Calculated properties

ZrSn₂Se₆ (space group No. 163)
functional: r2SCAN+D3(BJ)
formation energy: -0.75 eV/atom